First-principles data

compound	symmetry	case	theory	remark	result
Al₂Y	Fd3̄m, #227	yttrium-site chlorine	RPBE + defect scattering theory	not checked against measurements	residual resistivity in the dilute limit 42.9 μΩ cm per at.%
an isolated pair of neutral Mn and Rh atoms	-	lowest electronic state found, relative to the separate atoms	scalar-relativistic Hartree-Fock	not checked against measurements	interaction energy (2 Å apart) 2.438 eV
Ti(HCl)(NH)Cl₂* → Ti(NH)Cl₂* + HCl* on N/Ti-terminated TiN(100)	-	-	RPBE//rev-vdW-DF2	freeing the products takes more than this barrier; a reactant or product has no intact minimum; the top lies below the separated reactants or products	activation barrier from the adsorbed reactant -0.07 eV
SiCl₃F(ads) on CoSi₂(111) with Si termination	-	-	r2SCAN+rVV10//rev-vdW-DF2	the same calculation in rev-vdW-DF2 missed its lab check on binding energies	harmonic free energy of adsorption at 10 Pa (200 °C) 0.81 eV; harmonic free energy of adsorption at 10 Pa (300 °C) 1.04 eV; harmonic free energy of adsorption at 10 Pa (400 °C) 1.28 eV
the gas-phase oxidative addition Rh(acac)(CO) + CH3OH → RhH(CH3O)(acac)(CO)	-	acac: acetylacetonate	r2SCAN-D4//ωB97X-D3(BJ)	the same calculation in ωB97M-V missed its lab check on activation energies	activation enthalpy at 298 K (from separated reactants, singlet path) -25.7 kJ/mol
bilayer of H-MoSTe (Te-Mo-S from the bottom) on MoSe2 midway between AbA BaB and AbA CbC stacking	-	anion positions in capital letters, lowest plane first, strained to remove the lattice mismatch	r2SCAN+rVV10	not checked against measurements	energy relative to AbA BaB stacking 28.10 meV per unit cell; interlayer spacing between the facing atomic planes 3.602 Å; electrostatic potential step (vacuum above minus below) -1398.5 mV
RuO₄ adsorbed on the clean Mo(110) surface	-	molecularly adsorbed at 0.89 per nm²	rev-vdW-DF2	the same calculation in r2SCAN+rVV10 missed its lab check; partly dissociated, with a bond stretched by over 18%; at best metastable, as a reacted form is lower in r2SCAN+rVV10	adsorption energy (negative if bound) -7.30 eV
the aqueous cleavage of the B-O bond of B(OH)2-OPO(OH)2 (a cluster model of borophosphosilicate glass) by acid hydrolysis with H3O⁺	-	3 further explicit waters, etchant at 1 mol/L, associative path	ωB97M-V/SMD//B3LYP-D4	this method missed its lab check; probably too high, as the hydronium must stay beside the bond	gas-phase electronic part of the Gibbs energy barrier at 25 °C -50.5 kJ/mol; continuum solvation part of the Gibbs energy barrier at 25 °C 20.1 kJ/mol; zero-point part of the Gibbs energy barrier at 25 °C 11.7 kJ/mol; thermal enthalpy part of the Gibbs energy barrier at 25 °C -7.9 kJ/mol; entropic (-TΔS) part of the Gibbs energy barrier at 25 °C 71.3 kJ/mol